DFT results

When Sb4TeSe3Cl4 (space group P3m1) is calculated with PET-OMAD-S+D3(BJ) (machine-learned potential), the C44 is 15.09 GPa and the Hill-averaged Poisson ratio is 0.291.